TiCl4 adsorbed on fluorinated monoclinic ZrO2(001), with 7.5 bridging F per nm², coverage 0.93 per nm², intact by r2SCAN+rVV10 → shortest adsorbate–surface Cl–Zr distance 2.64 angstrom, shortest adsorbate–surface Ti–O distance 1.90 angstrom, largest change in titanium-chlorine bond length on adsorption 0.251 angstrom